[SCAN] PtAu [P4/mmm]: enthalpy of mixing ΔH_mix with respect to pure Fm-3m gold and Fm-3m platinum = 102.5 meV atom⁻¹